cubic BaSnO3 (Pm-3m), -1.5% uniaxial strain along [001], other dimensions held / PBE+SOC (remark: doubtful) / hole mass (harmonic mean over directions) 0.972 m_e
AlGaIn2P4 (R3m) / PET-OMat-S (machine-learned potential) / volume 23.6 Å³ per atom
LaPt2GeGa (Pmm2) / MS2 / density of states within about 0.2 eV of the Fermi level 0.539 states/eV per atom
PbZnPdRu (P4mm), +1.6% biaxial strain in the (001) plane / PBEsol / lattice constant a 3.277 Å / lattice constant c 6.068 Å / density 12.23 g/cm³ / mean distance to the nearest neighbour 2.725 Å / shortest distance from Pd to its first shell of neighbours 2.705 Å / longest distance from Pd to its first shell of neighbours 3.278 Å